{"compound": "isolated Cd atom on a suspended pristine 1T-PtS2 monolayer", "system": "at the transition state for passing through", "method": "r²SCAN+rVV10", "remark": "the highest hop lies on one face, not in the crossing", "energy cost of deforming the sheet [eV]": 5.65}